Computed values

| formula | theory | remark | activation energy from the adsorbed reactant [eV] |
|---|---|---|---|
| ZnF_ads → Zn_ads + F_ads on the (0001) surface of ruthenium | optB88-vdW//rev-vdW-DF2 | the same calculation in rev-vdW-DF2 missed its lab check | 0.33 |